Simulation summary

With AM05, we obtain for NbMoSi (space group P-62m) a formation energy of -0.6 eV per atom. With DFT-r2SCAN, we obtain for ZrTaNbSi6 (space group P2) a formation energy of -0.5 eV per atom.